Calculated properties

Formula & Space group & Theory & Remark & E_f [eV/atom] & experiment \\
\hline
TaVSe5 & Pmm2, No. 25 & PBE & - & -0.4 & - \\
NaCdHBr2 & Pmmm & MACE-MPA-0 (machine-learned potential) & - & -0.9 & - \\
SbVBi2I2 & P-6m2, No. 187 & PBE+D3(BJ) & - & 0.1 & - \\
Lu2GaAlO6 & Cm, No. 8 & PBEsol+D3 & doubtful: it includes the strain energy of another functional's geometry & -2.9 & - \\
MnNiSe2 & P-3m1 & PBEsol & - & -0.3 & - \\
PdNiCo2Sn4 & P-3m1, No. 164 & SevenNet-l3i5 (machine-learned potential) & - & -0.2 & - \\
Sb2MnO5 & Cmc21, No. 36 & PBE+U & - & -1.7 & - \\
Mg5S3Se2 & R3m & PET-MAD-S 1.6 (machine-learned potential) & - & -1.6 & - \\
Ca3Hg2 & P4/mbm, No. 127 & PBE & - & -0.5 & formation enthalpy -239 kJ/mol (298 K, Knudsen effusion mass spectrometry) \\
ZrTi4V2N7 & R3m, No. 160 & WC & doubtful: it includes the strain energy of another functional's geometry & -1.9 & - \\
Ag2ClF & P4/mmm, No. 123 & LDA & - & -0.7 & - \\
Sc3YIn2Ga3As9 & P31m, No. 157 & vdW-DF & doubtful: it includes the strain energy of another functional's geometry & -0.5 & - \\
LuBiTa2Se8 & Cm, No. 8 & PBEsol & doubtful: it includes the strain energy of another functional's geometry & -0.6 & - \\
InGaSbAs & R3m, No. 160 & SCAN & doubtful: it includes the strain energy of another functional's geometry & -0.2 & - \\
Cs2LiAsBr6 & P4/mmm, No. 123 & PBEsol & - & -1.3 & - \\
InAlS3 & P63/mmc, No. 194 & LDA & - & -0.9 & - \\